Computed values

crystal & space group & system & method & ΔEf [eV] \\
\hline
ordered MoS1.2Se0.8 & Cm, No. 8 & neutral S interstitial, relative to the pure elements, supercell of 30 atoms & r²SCAN+rVV10 & 3.31 \\